First-principles data

formula, symmetry, system, method, remark, result
CuAu-I ordered InGaAs2, P-4m2, "vacancy of As next to interstitial H, In and Ga in alternate (001) planes (the real alloy is mostly random), charge 0", r2SCAN, the vacancy's electrons may be shared out unevenly, q_Bader(As) averaged over 2 atoms 4.1 Å from the defect center -0.69 e; q_Bader(As) averaged over 2 atoms 4.3 Å from the defect center -0.69 e; Bader charge on a single Ga atom at 4.5 Å from the defect centre 0.68 e; Bader charge on a single As atom at 4.7 Å from the defect centre -0.69 e; Bader charge on a single Ga atom at 5.1 Å from the defect centre 0.67 e
zinc-blende GaAs, F-43m, "interstitial As, charge +1", r2SCAN, -, Bader charge on a single As atom at 0.0 Å from the defect centre -0.20 e; Bader charge on a single Ga atom at 2.3 Å from the defect centre 0.58 e; q_Bader(As) averaged over 2 atoms 2.4 Å from the defect center -0.50 e; q_Bader(Ga) averaged over 2 atoms 3.0 Å from the defect center 0.68 e; Bader charge on a single Ga atom at 3.2 Å from the defect centre 0.69 e; Bader charge on a single As atom at 3.3 Å from the defect centre -0.65 e